{"compound": "SrZnSbF", "space_group": "#129", "system": "neutral interstitial O (O(i)), cell size N_atoms = 32", "method": "GGA-PBEsol", "theoretical largest energy gap near the Fermi level [eV]": 0.559, "theoretical electronic gap between occupied and empty levels [eV]": 0.559}
{"compound": "Sn2GeSi3N8", "space_group": "#160", "method": "DD-r²SCANH", "theoretical largest energy gap near the Fermi level [eV]": 3.215, "theoretical electronic gap between occupied and empty levels [eV]": 3.215}
{"compound": "W2Se3Te", "space_group": "#1", "system": "S substituting for Se (S(Se)) (site 5 of 6), substituted fraction x = 1/12", "method": "HSE06+D3(BJ)", "theoretical largest energy gap near the Fermi level [eV]": 1.104, "theoretical electronic gap between occupied and empty levels [eV]": 1.104}
{"compound": "scheelite-type barium molybdate", "space_group": "#88", "system": "Ga substituting for Mo (Ga(Mo)), 25% Ga-doped", "method": "optB86b-vdW", "theoretical largest energy gap near the Fermi level [eV]": 3.398, "theoretical electronic gap between occupied and empty levels [eV]": 0.058, "experiment": "undoped BaMoO4 (scheelite, I41/a): optical gap 4.3 eV (powder, solid-state synthesis at 900 C, crystallite size 154 nm, UV-Vis absorption)"}